{"compound": "gas-phase dissociative electron attachment e⁻ + InH(NEt2) → InH⁻ + NEt2", "method": "CCSD(T)//ωB97X-D3(BJ)", "remark": "not checked against measurements", "thermochemical onset at 0 K [eV]": 0.81}
{"compound": "W(CO)6 adsorbed on the hydroxylated (0001) surface of α-Al2O3, with 15.3 bridging OH groups per nm²", "system": "adsorbed without dissociation, 0.73/nm²", "method": "RPBE-D3//r²SCAN+rVV10", "remark": "not checked against measurements", "adsorbate binding energy E_b (more negative = stronger binding) [eV]": -0.51}
{"compound": "tetragonal (P42/nmc) HfO2 doped with 6.25 at.% Sn (cation basis)", "system": "fully relaxed, single Hf30Sn2O64 SQS", "method": "r²SCAN+rVV10", "remark": "this method missed its lab check", "total energy difference with respect to the polar Pca2_1 polymorph [meV per formula unit]": 73.8}
{"compound": "non-crystalline In-Zn oxide of metal composition In:Zn = 1:3", "system": "Zn atom (bonded to 4 O; 3.94 Å from the defect) at an O vacancy holding two H (charge +2; as one H on metal and a hydroxyl; the missing O was bonded to 3 In and 1 Zn; nearest metals Zn at 2.1 Å, In at 2.1 Å, In at 2.2 Å, In at 2.7 Å and Zn at 2.8 Å)", "method": "HSE06 on r²SCAN geometries", "remark": "such values missed their lab check; a learned potential made the glass", "electric quadrupole interaction constant C_Q(⁶⁷Zn) [MHz]": -25.3}